Simulation summary

isolated Pt adatom at the B-type step (triangular microfacet) on Al(111) by r²SCAN+rVV10 (remark: this method missed its lab check on barriers; the adatom is metastable, as it's lower once it enters or rearranges the surface) => terrace hopping barrier, upper terrace 0.116 eV, diffusion barrier for hopping along the lower step edge 0.570 eV, E_a for step descent by hopping (initial state at the upper step edge) 0.764 eV, ES barrier for descent by hopping, E_saddle(step) − E_saddle(terrace) 0.625 eV, step-down diffusion barrier via atomic exchange, relative to the upper-edge site 0.066 eV, Schwoebel barrier for exchange at the step edge (descent saddle less terrace saddle) -0.073 eV
SiH2Cl2* dissociation to SiHCl2* + H* over Si-precovered, Si-terminated Mo3Si(110) (8.9 adatoms/nm²), 1.35 nm² cell by r²SCAN+rVV10//rev-vdW-DF2 (remark: not checked against measurements) => surface reaction energy ΔE, each adsorbate in its own cell -1.12 eV
interstitial O in a-InGaZnO4 at a reduced density of 4.75 g/cm³, at a site where it rests at charge 0 as a peroxide ion, with O bonded to Zn at 1.92 Å, In at 2.20 Å, and O bonded to In at 2.14 Å, In at 2.31 Å by HSE06 (relaxed in HSE06) (remark: a learned potential made the glass; not checked against measurements, and a related check on crystals missed; the RPA puts such levels lower in energy; one site in one model; includes a lasting rearrangement of the glass) => transition level ε(0/2-) measured down from the CBM 0.85 eV
amorphous HfO2 on single-layer WSe2, W atom (bonded to 1 H at 1.69 Å and 5 Se at 2.51 to 2.54 Å; bonded to the added H; 3.1 Å into the monolayer WSe2 from the other interface) at a Se vacancy with added 2 H (charge 0; 2.0 Å into the monolayer WSe2 from the interface) in a stack by PBEsol ΔSCF on HSE06+D3(BJ) geometries (remark: atoms' shifts narrowly missed their lab check; one small model of the interface) => W 4f core-level binding-energy shift relative to the mean line inside the defect-free monolayer WSe2 -0.29 eV, initial-state part of the W 4f shift (relative to the mean line inside the monolayer WSe2 without the defect) -0.33 eV, final-state (screening) part of the W 4f shift (relative to the mean line inside the monolayer WSe2 without the defect) 0.04 eV
amorphous phase of In-Ga-Zn-O with 2:1:3 cation stoichiometry, O atom (bonded to 4 Zn; 2.88 Å from the defect) at an O vacancy holding one H (charge +1; as H on metal; the missing O was bonded to 1 In, 1 Ga and 2 Zn; nearest metals Zn at 1.8 Å, Zn at 1.9 Å, In at 2.2 Å, Ga at 2.3 Å and Zn at 3.4 Å) by DFT-r2SCAN (remark: not checked against measurements; a learned potential made the glass; without the cell's charged background, about 0.2 eV higher per unit of positive charge; with the core hole its sign may differ) => O 1s binding energy shift in the initial-state approximation, relative to the O mean in the pristine film 0.05 eV, defect-induced initial-state shift in the O 1s binding energy of the same atom 0.26 eV
In replacing Si near the interface of an amorphous SiO2 layer on amorphous InGaZnO4, 0.9 Å into the amorphous SiO2 from interface 2, at a site bonded to 4 O by HISS (remark: one site in one model; includes a wider rearrangement of the stack; involves a charge at which the stack's own anions bond to each other; not converged with the cell's size; the same calculation in HSE06 missed its lab check) => (+1/0) charge transition level above the a-InGaZnO4 VBM 0.24 eV
ordered inverse spinel Zn2SnO4 [P4_122, tetragonal], chromium interstitial (Cr_i) by DFT-HSE06 (remark: this charge state isn't settled) => nearest-neighbour Cr–O distance, charge state +4 1.72 Å, nearest-neighbour Cr–O distance, charge state +3 1.89 Å
P-doped silica glass (PSG, atomic P/Si = 1/8, Si32P4O74 supercell), reaction P-O + HBr → P-Br + H-O of one molecule with one P-O bond, lowest found in a search over such bonds by r²SCAN on r²SCAN+rVV10 geometries (remark: the same calculation in r2SCAN+rVV10 missed its lab check on reaction energies; the glass is a bond-switching model) => energy of the product minus that of the free molecule plus the empty glass 0.18 eV